Computed values

According to DFT (r2SCAN), Ge3Si in P-4m2 (at 4 GPa) has a relative volume variation of -4.584 %.

At the DFT (r2SCAN) level, InAl4P3As2 in R3m (at 1.5 GPa) shows a relative volume variation of -1.798 %.

According to DFT (r2SCAN), Sn₄SiGe₅ in R3m (under 2 GPa pressure) has a relative volume variation of -3.233 %.

At the DFT (r2SCAN) level, Ti₂Co in I4/mmm (under 2 GPa pressure) shows a relative volume variation of -1.402 %.

According to DFT (r2SCAN), CdZn₄Se₄Te in R3m (under 2 GPa pressure) has a relative volume variation of -3.196 %.

According to DFT (r2SCAN), CsPbO₆I in P312 (under 5 GPa pressure) has a relative volume variation of -9.667 %.

According to DFT (r2SCAN), Mg₂Pb₂SnS₅ in R3m (under 4 GPa pressure) has a relative volume variation of -5.327 %.

According to DFT (r2SCAN), SrMg₂TeO₆ in R3̄ (under 10 GPa pressure) has a relative volume variation of -6.317 %.

At the DFT (r2SCAN) level, GaAlN2 in P4/nmm (at 8 GPa) shows a relative volume variation of -2.849 %.

According to r2SCAN+rVV10, BN (boron nitride) in P6̄m2 (under 3 GPa pressure) has a relative volume variation of -5.645 %.

At the DFT (r2SCAN) level, Ga₃NPSb in P3m1 (under 8 GPa pressure) shows a relative volume variation of -8.140 %.

At the DFT (r2SCAN) level, wurtzite CdTe in P63mc (at 4 GPa) shows a relative volume variation of -7.854 %.

According to hybrid DFT (HSE06), Pb₄SSe₂Te in R3m (under 3 GPa pressure) has a relative volume variation of -5.221 %.

At the DFT (r2SCAN) level, Mg3BN3 in P4/mmm (at 10 GPa) shows a relative volume variation of -6.635 %.

According to DFT (r2SCAN), MgScNO in P4/mmm (under 2.5 GPa pressure) has a relative volume variation of -1.278 %.

At the DFT (r2SCAN) level, CdHg₃Te₄ in I4̄2m (under 1 GPa pressure) shows a relative volume variation of -2.321 %.